RbH2PO4·H2O in P2_1/c by r²SCAN → cell volume per atom 12 Å^3/atom
UCu4Au intermetallic in F-43m by r²SCAN → cell volume per atom 15 Å^3/atom
Zr2VN2 in C2/m by r²SCAN → cell volume per atom 13 Å^3/atom
Ho(CO3)(OH) in P2_12_12_1 by r²SCAN → cell volume per atom 10 Å^3/atom
La4OsBr4 in C2/c by r²SCAN+rVV10 → cell volume per atom 33 Å^3/atom
cesium scandium sulfide Cs3ScS3 in C2/m by r²SCAN+rVV10 → cell volume per atom 37 Å^3/atom
Ga(SO4)(OH) in C2/c by r²SCAN → cell volume per atom 10 Å^3/atom
Y8CoZn2 intermetallic in Cm by r²SCAN → cell volume per atom 27 Å^3/atom
Rb4Au2O in I4/mmm by r²SCAN → cell volume per atom 37 Å^3/atom
Hf2TiNi9 intermetallic in P4/mmm by r²SCAN → cell volume per atom 12 Å^3/atom
CaAg3Al5 intermetallic in Cmcm by r²SCAN → cell volume per atom 20 Å^3/atom
Gd4RhIn intermetallic in F-43m by r²SCAN → cell volume per atom 27 Å^3/atom
potassium neptunium titanium oxide K2NpTiO6 in Fm-3m by r²SCAN → cell volume per atom 13 Å^3/atom
C10H10O12Zn2 in P2_1/c by r²SCAN+rVV10 → cell volume per atom 10 Å^3/atom
NiCuGa intermetallic in Cm by r²SCAN → cell volume per atom 12 Å^3/atom
RbTl2GaF6 in P21/c by r²SCAN → cell volume per atom 18 Å^3/atom
Li7H5O in Cmcm by r²SCAN → cell volume per atom 8 Å^3/atom
In5Ga2Bi2 intermetallic in Cmce by r²SCAN+rVV10 → cell volume per atom 26 Å^3/atom
potassium lead indium chloride KPb2InCl6 in R3 by r²SCAN+rVV10 → cell volume per atom 31 Å^3/atom
cerium yttrium neptunium oxide CeY2NpO8 in Pmmm by r²SCAN → cell volume per atom 13 Å^3/atom
BaEuH2Br2 in P4mm by r²SCAN → cell volume per atom 23 Å^3/atom
CaGa6Te10 in C2 by r²SCAN+rVV10 → cell volume per atom 32 Å^3/atom
Y2MgPd3Al4 intermetallic in P-4m2 by r²SCAN → cell volume per atom 19 Å^3/atom
rubidium osmium oxide Rb3OsO5 in Cmcm by r²SCAN → cell volume per atom 19 Å^3/atom